Q: What does DFT-r2SCAN give for tetragonal Sr23O22(O2)2 (P4/mmm, #123)?
A: The bulk modulus is 88 GPa.